* amorphous InGaZnO4 quenched at 270 K/ps, Ga atom (bonded to 4 O; 3.93 Å from the defect) at interstitial H (charge -1; as a hydroxyl; nearest metals Ga at 2.5 Å, Ga at 2.6 Å, Zn at 2.6 Å, Ga at 2.8 Å and Zn at 2.9 Å): LAK on r²SCAN geometries (remark: such values missed their lab check; a learned potential made the glass; it may ionize in a larger cell; metals trap two of the electrons, and in HSE06 such forms are almost never as stable as charge +1) C_Q(⁷¹Ga) 23.1 MHz
* non-crystalline SiO2 with 4.1 surface OH per nm², reaction O-H* + SiHCl3 → O-SiHCl2* + HCl (first ligand exchange), A = 1.45 nm² per surface cell: transition-state theory on ωB97M-V//r²SCAN+rVV10 (remark: r2SCAN+rVV10 missed its lab check on barriers; one patch of a glass that a learned potential made) log10 of the rate constant in s⁻¹ from the adsorbed state at 300 °C 2.6, log10 of the rate constant in s⁻¹ from the adsorbed state at 400 °C 3.9